According to CCSD(T)//ωB97X-D3(BJ), CCl2⁻ formation by electron attachment to gas-phase COCl2 with loss of a neutral oxygen atom (remark: not checked against measurements) has a 0 K thermochemical threshold energy of 5.53 eV.
According to PBEsol ΔSCF on r2SCAN geometries, a nearest-neighbor F_i–S_Si pair in c-Si (charge +1, atom: Si with 1 S at 2.30 Å and 3 Si at 2.34 to 2.37 Å, 2.3 Å from the defect) (remark: such values missed their lab check; one k-point can split like atoms by about 0.3 eV; the frozen core may make Si's shifts 10 to 20% too large) has a Si 2p core-electron binding energy shift (ΔCEBE) relative to the pristine lattice of 0.94 eV.
At the RPBE level, a 3-atom Cu cluster on TiN(111), with a full layer of O in the places of the next N, and H on one O in three (minimum-energy configuration found, non-reacted with the surface) (remark: the same calculation in r2SCAN+rVV10 missed its lab check; the intact adatom is only metastable; an idealized termination) shows an energy released per atom when isolated adatoms aggregate into the cluster (positive if exothermic) of 1.23 eV and an energy to remove one atom from the cluster as an isolated adatom of 1.71 eV.
At the PBEsol ΔSCF on r2SCAN+rVV10 geometries level, a surface Al atom (bonded to F and 4 O, and to O of the adsorbate; 1.7 Å below the adsorbate-free surface's top heavy atom) beside intact adsorbed EtOH on non-crystalline Al2O3 carrying 7.2 fluorine atoms per nm² of surface (areal coverage of 0.90 per square nanometer) (remark: its lab check passed, but had no case like this; one small patch, and a learned potential made the glass; the surface is metastable, as it has a lower form) shows an Al 2p3/2 CLS relative to the substrate component of 0.65 eV.